HSE06 on r²SCAN geometries run on amorphous InGaZnO₄ with a low mass density of 4.75 g cm⁻³, O atom (bonded to 1 In, 1 Ga and 1 Zn; to 2 In, 1 Ga and 1 Zn without the defect; 2.36 Å from the defect) at an O vacancy (charge +2; the missing O was bonded to 2 In and 1 Zn; nearest metals In at 2.2 Å, Zn at 2.3 Å, In at 2.4 Å, Ga at 3.2 Å and In at 3.5 Å) (remark: such values missed their lab check; a learned potential made the glass; includes a lasting rearrangement of the glass) finished: ¹⁷O NMR quadrupolar coupling parameter C_Q = 5.13 MHz